Simulation summary

HfSc3Ru6Ni2 in R3m
functional: DFT (PBEsol)
energy of formation: -0.4 eV per atom